Calculated properties

Formula	Space group	Theory	Pugh ratio (K/G)	vl [km/s]	Shear-wave speed cs [km/s]	Average sound speed v_avg [km/s]	Debye temperature [K]	Glass limit of κ_lat [W/mK]
Zn2Si2AsP3	C2	DFT-r2SCAN	1.57	6.61	3.88	4.30	476	1.1